Ni2GaSn(1 0 0) surface (P21) by RPBE (remark: relaxed again to a volume 9% larger than its try's) -> adsorption energy of atomic hydrogen at the GGA-RPBE level -0.06 eV
palladium(II) selenide (P42/m), slab: large by RPBE -> adsorption energy of atomic hydrogen at the GGA-RPBE level 0.02 eV, ΔE_ads(CO) at the RPBE level -0.70 eV, RPBE adsorption energy of H relative to that of CO 0.72 eV
Pd5Pb(0001) surface (R-3m), slab: large by RPBE -> adsorption energy of atomic hydrogen at the GGA-RPBE level -0.39 eV, adsorption energy of atomic sulfur at the GGA-RPBE level -0.63 eV, RPBE adsorption energy of H relative to that of S 0.24 eV
NiCu26Ge3(0 0 1) surface (Pm) by RPBE (remark: relaxed again to a volume 9% larger than its try's) -> adsorption energy of atomic hydrogen at the GGA-RPBE level -0.23 eV, ΔE_ads(OH) at the RPBE level -0.04 eV, RPBE adsorption energy of H relative to that of OH -0.19 eV
Pt5Cu2Si (Pbam), (201) surface, slab: large by RPBE -> adsorption energy of atomic hydrogen at the GGA-RPBE level -0.38 eV, adsorption energy of atomic sulfur at the GGA-RPBE level -1.17 eV, RPBE adsorption energy of H relative to that of S 0.79 eV
Pd6SiTe2 (P-62m), (10-10) surface by RPBE -> adsorption energy of atomic hydrogen at the GGA-RPBE level 0.00 eV
Ni4O3(0 0 1) surface (P2/m) by RPBE -> adsorption energy of atomic hydrogen at the GGA-RPBE level -0.27 eV, ΔE_ads(OH) at the RPBE level 0.71 eV, RPBE adsorption energy of H relative to that of OH -0.98 eV
PrNiSn3(1 3 1) surface (Cmmm) by RPBE -> adsorption energy of atomic hydrogen at the GGA-RPBE level -0.12 eV, ΔE_ads(CH3) at the RPBE level 0.86 eV, RPBE adsorption energy of H relative to that of CH3 -0.98 eV
PdZn2(0 0 1) surface (Fddd), slab: large by RPBE -> adsorption energy of atomic hydrogen at the GGA-RPBE level 0.09 eV, ΔE_ads(CO) at the RPBE level -0.66 eV, RPBE adsorption energy of H relative to that of CO 0.74 eV
CsCl-type TiRu(1 1 0) surface, slab: large by RPBE -> adsorption energy of atomic hydrogen at the GGA-RPBE level -0.82 eV
Mg2Ti7O15(0 0 1) surface (P21/m) by RPBE -> adsorption energy of atomic hydrogen at the GGA-RPBE level 0.32 eV
dimolybdenum nitride(1 0 0) surface (I41/amd), slab: large by RPBE -> adsorption energy of atomic hydrogen at the GGA-RPBE level -0.62 eV, adsorption energy of atomic nitrogen at the GGA-RPBE level -1.44 eV, RPBE adsorption energy of H relative to that of N 0.82 eV
Ni3Rh2AgGa4Bi(1 0 0) surface (P4/nmm), slab: large by RPBE -> adsorption energy of atomic hydrogen at the GGA-RPBE level -0.13 eV
Th3AsSe2 (Immm) by RPBE -> adsorption energy of atomic hydrogen at the GGA-RPBE level -0.15 eV, ΔE_ads(OH) at the RPBE level -1.80 eV, RPBE adsorption energy of H relative to that of OH 1.65 eV
Mg4Rh7As6(1 1 1) surface (Im-3m) by RPBE -> adsorption energy of atomic hydrogen at the GGA-RPBE level -0.26 eV, ΔE_ads(CH3) at the RPBE level 0.79 eV, RPBE adsorption energy of H relative to that of CH3 -1.04 eV
Nb4N5 (I4/m), (001) surface, slab: large by RPBE -> adsorption energy of atomic hydrogen at the GGA-RPBE level 0.02 eV, ΔE_ads(OH) at the RPBE level -0.62 eV, RPBE adsorption energy of H relative to that of OH 0.64 eV
Sr2NbO4(0 1 0) surface (Cmce), slab: large by RPBE -> adsorption energy of atomic hydrogen at the GGA-RPBE level -0.61 eV
Ta5Ga2Sn(1 0 0) surface (Fmmm) by RPBE -> adsorption energy of atomic hydrogen at the GGA-RPBE level -0.90 eV, ΔE_ads(OH) at the RPBE level -1.48 eV, RPBE adsorption energy of H relative to that of OH 0.59 eV
Pt2PbTe (P-6m2), (0001) surface by RPBE -> adsorption energy of atomic hydrogen at the GGA-RPBE level -0.03 eV
Ni2Pt9CuZn3Al (Pmmm), (011) surface by RPBE -> adsorption energy of atomic hydrogen at the GGA-RPBE level -0.49 eV, ΔE_ads(OH) at the RPBE level -0.01 eV, RPBE adsorption energy of H relative to that of OH -0.48 eV
KTi3Mo10S26(10-10) surface (P63/m) by RPBE -> adsorption energy of atomic hydrogen at the GGA-RPBE level -0.89 eV, ΔE_ads(OH) at the RPBE level -1.68 eV, RPBE adsorption energy of H relative to that of OH 0.79 eV
Mg4Ti6O4N5(0 1 0) surface (Cmmm), slab: large by RPBE -> adsorption energy of atomic hydrogen at the GGA-RPBE level 0.19 eV
FeCo5Ge3(10-10) surface (P63/mcm) by RPBE -> adsorption energy of atomic hydrogen at the GGA-RPBE level -0.43 eV, adsorption energy of atomic sulfur at the GGA-RPBE level -1.47 eV, RPBE adsorption energy of H relative to that of S 1.05 eV
Ni9CdInSnN3 (P3m1), (01-11) surface, slab: large by RPBE -> adsorption energy of atomic hydrogen at the GGA-RPBE level -0.18 eV